Computed values

Calculations on a C atom (bonded to 2 C and F) of intact adsorbed hexafluorobutadiene on clean m-HfO2(001) (at a coverage of 0.95/nm²) with r2SCAN+rVV10 (remark: the surface is metastable, as it has a lower form; at best metastable, as a reacted form is lower; a bond of the surface opens) yield a min. C-C bond distance of 1.33 angstrom, a max. C-C bond distance of 1.45 angstrom, a bonded C–F distance of 1.43 angstrom and a z − z(top heavy atom of the adsorbate-free surface) of 1.8 angstrom.
Calculations on a C atom (in C13H17HfO; bonded to 3 C and Hf; one of 2 alike) of reacted Hf(MeCp)2Me(OMe) (split into C13H17HfO (on O) and CH3 (on Ru)) on Ru(0001)-(2×2) with 0.25 ML of O in hcp sites (at a coverage of 0.57/nm²) with r2SCAN+rVV10 (remark: other products may be lower) yield a min. C-C bond distance of 1.42 angstrom, a max. C-C bond distance of 1.49 angstrom, a bonded C–Hf distance of 2.54 angstrom and a z − z(top heavy atom of the adsorbate-free surface) of 2.6 angstrom.